Within HSE06, Ca<sub>2</sub>Bi<sub>4</sub>O<sub>7</sub>I<sub>2</sub> in #35 is found to have a theoretical electronic band gap of 1.99 eV.
Within r²SCAN+D4, AgCd<sub>2</sub>Xe<sub>2</sub>I<sub>5</sub> in #8 is found to have an E<sub>form</sub> of -0.48 eV/atom.